[PBEsol] monoclinic YNbO4 (yttrium niobate) (P21/c): average Y-site bond length (6 nearest neighbors) = 2.250 angstrom
[PBEsol] Sc5YN6 (C2/m): average Y-site bond length (6 nearest neighbors) = 2.333 angstrom
[PBE] monoclinic Sc2YAl3N6 (C2/m): average Y-site bond length (6 nearest neighbors) = 2.274 angstrom
[PBE] monoclinic Sc4YAlN6 (C2/m): average Y-site bond length (6 nearest neighbors) = 2.330 angstrom
[PBE] Sc2In3YN6 (Cm): average Y-site bond length (6 nearest neighbors) = 2.353 angstrom
[PBEsol] monoclinic Y3Ga2N5 (C2/m): average Y-site bond length (6 nearest neighbors) = 2.383 angstrom
[PBE] monoclinic YInN2 (C2/m): average Y-site bond length (6 nearest neighbors) = 2.413 angstrom
[PBEsol] YGaAl2O6 (Cm): average Y-site bond length (6 nearest neighbors) = 2.219 angstrom